DFT results

crystal & space group & system & theory & remark & result \\
\hline
Cl6CsSb & No. 148 & - & evGW0@r²SCAN & doubtful & theoretical largest energy gap near the Fermi level 5.193 eV \\
Hf3PtS4Te4 & No. 10 & - & r²SCAN+D3(BJ) & - & formation enthalpy -1.03 eV per atom \\
Hf3TiMn3Ir & Pmmm & - & DFT-r2SCAN & doubtful & N(E) within ~0.4 eV of EF 0.703 states/eV per atom; spin polarization near the Fermi level -65.38 %; largest local spin magnetic moment μ_spin 1.419 Bohr magnetons; energy of mixing ΔE_mix (reference states: Hf4Mn3Ir and Ti4Mn3Ir, both in space group Pmmm) 23.07 meV atom⁻¹ \\
Y2ZnAl3 & Fmmm & neutral Y vacancy (next to 8 Al, 2 Y and 4 Zn), 36-atom cell & SOGGA & - & N(E) within ~0.4 eV of EF 0.508 states/eV per atom \\